Q: What does r²SCAN+rVV10 give for a-As-Se-Ge (31 at.% Se and 28 at.% Ge, balance As) (remark: a learned potential made the glass)?
A: The harmonic heat capacity (100 K) is 0.219 J/(g K), the harmonic heat capacity (150 K) is 0.268 J/(g K), the harmonic heat capacity (200 K) is 0.292 J/(g K), the harmonic heat capacity (250 K) is 0.304 J/(g K), the harmonic heat capacity (300 K) is 0.312 J/(g K) and the harmonic heat capacity (400 K) is 0.320 J/(g K).

Q: What does r²SCAN+rVV10 give for amorphous titanium silicon lanthanum hafnium oxide (Si/(Ti+Si+La+Hf) = 0.2, La/(Ti+Si+La+Hf) = 0.14, Hf/(Ti+Si+La+Hf) = 0.06) (remark: a learned potential made the glass)?
A: The harmonic heat capacity (500 K) is 0.664 J/(g K) and the harmonic heat capacity (600 K) is 0.692 J/(g K).

Q: What does r²SCAN+rVV10 give for amorphous tin silicon indium oxide (Si/(Sn+Si+In) = 0.25, In/(Sn+Si+In) = 0.1) (remark: a learned potential made the glass)?
A: The harmonic heat capacity (500 K) is 0.502 J/(g K) and the harmonic heat capacity (600 K) is 0.523 J/(g K).

Q: What does r²SCAN+rVV10 give for a-SiLaAlON (29.6 at.% Si, 5.1 at.% La, 1.8 at.% Al, 51.4 at.% O and 12.1 at.% N) (remark: a learned potential made the glass)?
A: The harmonic heat capacity (500 K) is 0.769 J/(g K) and the harmonic heat capacity (600 K) is 0.817 J/(g K).

Task: estimate the r²SCAN+rVV10 result for a-SiBON (32.5 at.% Si, 3.6 at.% B, 51.1 at.% O and 12.8 at.% N) (remark: a learned potential made the glass).
Answer: harmonic heat capacity (100 K) 0.243 J/(g K), harmonic heat capacity (150 K) 0.394 J/(g K), harmonic heat capacity (200 K) 0.526 J/(g K), harmonic heat capacity (250 K) 0.638 J/(g K), harmonic heat capacity (300 K) 0.734 J/(g K) and harmonic heat capacity (400 K) 0.883 J/(g K)

Q: What does r²SCAN+rVV10 give for amorphous Zr69Mg31 oxide (remark: a learned potential made the glass)?
A: The harmonic heat capacity (100 K) is 0.189 J/(g K), the harmonic heat capacity (150 K) is 0.309 J/(g K), the harmonic heat capacity (200 K) is 0.402 J/(g K), the harmonic heat capacity (250 K) is 0.471 J/(g K), the harmonic heat capacity (300 K) is 0.520 J/(g K) and the harmonic heat capacity (400 K) is 0.581 J/(g K).

Task: estimate the r²SCAN+rVV10 result for a-Se-Sb-S (40 at.% Sb and 5 at.% S, balance Se) (remark: a learned potential made the glass).
Answer: harmonic heat capacity (100 K) 0.202 J/(g K), harmonic heat capacity (150 K) 0.232 J/(g K), harmonic heat capacity (200 K) 0.246 J/(g K), harmonic heat capacity (250 K) 0.253 J/(g K), harmonic heat capacity (300 K) 0.256 J/(g K) and harmonic heat capacity (400 K) 0.261 J/(g K)

Q: What does r²SCAN+rVV10 give for amorphous zinc hafnium gallium oxide (Hf/(Zn+Hf+Ga) = 0.2, Ga/(Zn+Hf+Ga) = 0.07) (remark: a learned potential made the glass)?
A: The harmonic heat capacity (100 K) is 0.195 J/(g K), the harmonic heat capacity (150 K) is 0.274 J/(g K), the harmonic heat capacity (200 K) is 0.334 J/(g K), the harmonic heat capacity (250 K) is 0.377 J/(g K), the harmonic heat capacity (300 K) is 0.408 J/(g K) and the harmonic heat capacity (400 K) is 0.447 J/(g K).

Q: What does r²SCAN+rVV10 give for amorphous aluminum sodium silicon oxide (Na/(Al+Na+Si) = 0.29, Si/(Al+Na+Si) = 0.28) (remark: a learned potential made the glass)?
A: The harmonic heat capacity (100 K) is 0.322 J/(g K), the harmonic heat capacity (150 K) is 0.487 J/(g K), the harmonic heat capacity (200 K) is 0.620 J/(g K), the harmonic heat capacity (250 K) is 0.727 J/(g K), the harmonic heat capacity (300 K) is 0.814 J/(g K) and the harmonic heat capacity (400 K) is 0.940 J/(g K).

Q: What does r²SCAN+rVV10 give for a-SiLaON (32.2 at.% Si, 4 at.% La, 50.4 at.% O and 13.4 at.% N) (remark: a learned potential made the glass)?
A: The harmonic heat capacity (100 K) is 0.216 J/(g K), the harmonic heat capacity (150 K) is 0.342 J/(g K), the harmonic heat capacity (200 K) is 0.448 J/(g K), the harmonic heat capacity (250 K) is 0.538 J/(g K), the harmonic heat capacity (300 K) is 0.614 J/(g K) and the harmonic heat capacity (400 K) is 0.729 J/(g K).

Q: What does r²SCAN+rVV10 give for a-HfScON (33.5 at.% Hf, 5.9 at.% Sc, 30.3 at.% O and 30.3 at.% N) (remark: a learned potential made the glass)?
A: The harmonic heat capacity (100 K) is 0.114 J/(g K), the harmonic heat capacity (150 K) is 0.167 J/(g K), the harmonic heat capacity (200 K) is 0.209 J/(g K), the harmonic heat capacity (250 K) is 0.240 J/(g K), the harmonic heat capacity (300 K) is 0.264 J/(g K) and the harmonic heat capacity (400 K) is 0.294 J/(g K).

Q: What does r²SCAN+rVV10 give for a-SiAlCaON (24.7 at.% Si, 10.4 at.% Al, 3.5 at.% Ca, 47.3 at.% O and 14.1 at.% N) (remark: a learned potential made the glass)?
A: The harmonic heat capacity (100 K) is 0.239 J/(g K), the harmonic heat capacity (150 K) is 0.394 J/(g K), the harmonic heat capacity (200 K) is 0.528 J/(g K), the harmonic heat capacity (250 K) is 0.641 J/(g K), the harmonic heat capacity (300 K) is 0.734 J/(g K) and the harmonic heat capacity (400 K) is 0.872 J/(g K).